With r²SCAN+rVV10 with HSE06 band edges, we obtain for TiS2/single-layer WSi2N4 (remark: this method failed a lab check: a barrier's change between two contacts, against spectra) an electron barrier of 2.347 eV and a hole barrier of 0.347 eV.
Calculations on the CoSi–ZnS(110) interface with r²SCAN with HSE06 band edges (remark: this method failed a lab check: a barrier's change between two contacts on one III–V crystal; this method failed a lab check: a barrier's change between two nitrides or other such compounds on Si or Ge) yield an electron barrier of 1.41 eV and a hole barrier of 1.95 eV.
Calculations on B0.7Si0.3O1.65 deposited on GaN with r²SCAN with hybrid band edges (remark: a learned potential made the glass; this method failed a lab check: barrier for electrons) yield an electron barrier of 4.506 eV.
With r²SCAN with HSE06 band edges, we obtain for the CrB2–3C-SiC(100) interface (remark: this method failed its lab check) an electron barrier of 1.17 eV and a hole barrier of 1.05 eV.
With r²SCAN+rVV10 with HSE06 band edges, we obtain for YPt2(110) (Fd-3m)/YAlO3(001) (Pnma) (remark: this method failed a lab check: a barrier's change between two metals on one substrate) an electron barrier of 2.91 eV and a hole barrier of 4.45 eV.
With r²SCAN with HSE06 band edges, we obtain for the NiAs–CdS(000-1) interface (remark: this method failed a lab check: a barrier's change between two contacts on one III–V crystal; this method failed a lab check: a barrier's change between two nitrides or other such compounds on Si or Ge) an electron barrier of 0.48 eV and a hole barrier of 1.68 eV.
With r²SCAN with HSE06 band edges, we obtain for VNi2Ga on InGaAs2(110) (remark: this method failed its lab check) an electron barrier of -0.25 eV and a hole barrier of 0.76 eV.
With r²SCAN with HSE06 band edges, we obtain for the ZrSi2–β-Ga2O3(001) interface (remark: this method failed its lab check) an electron barrier of -0.02 eV and a hole barrier of 4.20 eV.